Calculated properties

We ran r²SCAN on AlPO4 in No. 2 and found that its mass density is 1.65 g/cm^3. Experimentally, AlPO4 (P3121) has a density of 2.57 g/cm³ (printed as specific gravity).
When GaZnRhMn in No. 216 is calculated with r²SCAN (remark: elastically unstable), the mass density is 8.86 g/cm^3.
We ran r²SCAN+U on AgMnS2O8 in No. 12 and found that its mass density is 3.92 g/cm^3.
We ran r²SCAN+U on NiLa2GeO6 in No. 12 and found that its mass density is 7.13 g/cm^3.
We ran r²SCAN+rVV10 on FrPaCl6 in R-3m and found that its mass density is 3.97 g/cm^3.
We ran r²SCAN on Cu2Y2La in No. 127 (remark: elastically unstable) and found that its mass density is 6.04 g/cm^3.
When CoLaAs2 in No. 129 is calculated with r²SCAN, the mass density is 7.12 g/cm^3.
When InSb3S6 in No. 11 is calculated with r²SCAN+rVV10, the mass density is 4.04 g/cm^3.
We ran r²SCAN+U on Cr2P3TeO12 in No. 9 and found that its mass density is 3.76 g/cm^3.
We ran r²SCAN on Mg2PtSi2 in P4/mbm and found that its mass density is 5.96 g/cm^3.
When LuK3Si2O7 in No. 194 is calculated with r²SCAN, the mass density is 3.86 g/cm^3.
We ran r²SCAN on SrCuMnSe3 in P21/m and found that its mass density is 5.40 g/cm^3.
When tetragonal BiLaOS2 is calculated with r²SCAN+rVV10, the mass density is 6.26 g/cm^3.
We ran r²SCAN+rVV10 on C6H8Cl2N2Pd in P2/c and found that its mass density is 2.24 g/cm^3.
When Pt9NiV2 in No. 123 is calculated with r²SCAN, the mass density is 18.2 g/cm^3.
When PuO2 in No. 225 is calculated with r²SCAN, the mass density is 11.6 g/cm^3. Experimentally, it has a density of 11.46 g/cm³ (298 K).
We ran r²SCAN on Ga3Pt4La2Si in No. 115 (remark: elastically unstable) and found that its mass density is 11.2 g/cm^3.
When Bi3Pd4Ba2Sb in No. 115 is calculated with r²SCAN+rVV10, the mass density is 9.39 g/cm^3.
When AgTeF5 in No. 62 is calculated with r²SCAN+rVV10, the mass density is 5.52 g/cm^3.
We ran r²SCAN+U on Co3Sb4O6F6 in No. 146 and found that its mass density is 5.31 g/cm^3.
We ran r²SCAN on Ag2AsOF5 in No. 44 and found that its mass density is 4.36 g/cm^3.
When Sr2Au4AlSn3 in P-4m2 is calculated with r²SCAN, the mass density is 9.33 g/cm^3.
When Sb4As3Se in Pm is calculated with r²SCAN+rVV10, the mass density is 6.39 g/cm^3.
We ran r²SCAN on BiSn3Pd4Sr2 in No. 115 and found that its mass density is 8.08 g/cm^3.
We ran r²SCAN on Ag2CaGeS4 in No. 121 and found that its mass density is 4.38 g/cm^3.
We ran r²SCAN on Al7Ca6O16F in No. 122 and found that its mass density is 2.74 g/cm^3. As measured, Al7Ca6O16F (I-43d) has a density of 2.732 g/cm³ (X-ray density).
When Pt5SiBi in No. 123 is calculated with r²SCAN (remark: elastically unstable), the mass density is 17.2 g/cm^3.
When La2Y2Pt3 in I213 is calculated with r²SCAN (remark: elastically unstable), the mass density is 9.69 g/cm^3.
When Sn2AgMg3 in No. 123 is calculated with r²SCAN, the mass density is 5.33 g/cm^3.
We ran r²SCAN on Co3P2 in No. 115 and found that its mass density is 7.05 g/cm^3.
We ran r²SCAN on FeCo2AlC in P4/mmm and found that its mass density is 6.82 g/cm^3.
We ran r²SCAN on Al4Pd3NiLa2 in No. 115 and found that its mass density is 6.58 g/cm^3.